Calculated properties

* α-cristobalite SiO2(101) with a single-silanol density of 4.9 nm⁻², band of the Si-O stretch of O bonded to Hf and Si (mixed with the Hf-O stretch of O bonded to Hf and Si; one mode per cell) at the reacting site before the step O-HfBr3* + H2S → O-HfBr2(SH)* + HBr (earlier: HfBr4 binds at O-H and loses Br as HBr), 1.6 nm² cell: rev-vdW-DF2 (remark: not checked against measurements) infrared intensity (per cell, field normal to the surface) 350 km/mol